Q: What does DFT-r2SCAN give for K3LuV2O8 (P-3m1)?
A: The splitting of the top two valence bands is 0.00 eV.

Q: What does DFT-r2SCAN give for LiBa2Si3 (Fddd)?
A: The splitting of the top two valence bands is 0.29 eV.

Task: estimate the r2SCAN+rVV10 result for Be2PtBr8 (C2/m).
Answer: splitting of the top two valence bands 0.05 eV

Q: What does r2SCAN+rVV10 give for C14H16N2O6S2 (P21/c)?
A: The splitting of the top two valence bands is 0.00 eV.

Task: estimate the DFT-r2SCAN result for BaGe(SO4)2 (R-3m, no. 166).
Answer: splitting of the top two valence bands 1.12 eV

Q: What does r2SCAN+rVV10 give for Cs2LiAsS4 (Cmc21, no. 36)?
A: The splitting of the top two valence bands is 0.00 eV.

Q: What does DFT-r2SCAN give for Na3Y3PtO8 (R-3m)?
A: The splitting of the top two valence bands is 0.01 eV.

Q: What does r2SCAN+rVV10 give for thallium magnesium indium bromide (Tl3MgIn3Br8) (R-3m, no. 166)?
A: The splitting of the top two valence bands is 0.00 eV.

Q: What does DFT-r2SCAN give for SrCaB2O5 (Pbca, no. 61)?
A: The splitting of the top two valence bands is 0.00 eV.

Task: estimate the r2SCAN+rVV10 result for Cd2GeBr6 (P-31m).
Answer: splitting of the top two valence bands 1.03 eV

Q: What does DFT-r2SCAN give for half-Heusler NbIrGe?
A: The splitting of the top two valence bands is 0.00 eV.

Q: What does r2SCAN+rVV10 give for K3TeF (Pm-3m, no. 221)?
A: The splitting of the top two valence bands is 0.00 eV.

Task: estimate the DFT-r2SCAN result for Rb2LiNd(BO3)2 (Pbcm, no. 57).
Answer: splitting of the top two valence bands 0.00 eV

Task: estimate the r2SCAN+rVV10 result for C6H8FeN4O3 (P-1).
Answer: splitting of the top two valence bands 0.01 eV

Task: estimate the DFT-r2SCAN result for lithium silver chloride (Li4AgCl5) (P3m1, no. 156).
Answer: splitting of the top two valence bands 0.00 eV

Q: What does r2SCAN+rVV10 give for sodium radium arsenide (Na3RaAs2) (Immm, no. 71)?
A: The splitting of the top two valence bands is 0.00 eV.